Computed values

| Crystal | System | Functional | Remark | Free-surface segregation energy from a substitutional site in bulk Cu (negative if bound) (solute on the Cu fracture surface) [eV] |
|---|---|---|---|---|
| interfacial Ni in the Cu(111)/N-TiN(111) coincidence interface (N-terminated TiN) | area per solute 0.66 nm², supercell with 4:3 surface cells, rotation angle 30°, in-plane strains in TiN of -2.4% and -2.4% | r²SCAN | not checked against measurements; an idealized interface, with no sites tried inside the TiN | 0.03 |